Simulation summary

## hydroxylated (101) face of α-cristobalite SiO$_{2}$ with 4.9 OH nm⁻² present as single silanols, band of the antisymmetric C-H stretch of CH3 bonded to Si (6 modes per cell) at the reacting site before the step O-SiMe3* + MgCp2 → O-Mg(C5H5)* + Si(C5H5)Me3 (earlier: SiMe3(NMe2) binds at O-H and loses NMe2 as HNMe2), 1.6 nm² per periodic cell
DFT-PBEsol results
mean bond length ⟨r⟩ of the stretching bonds: 1.104 Å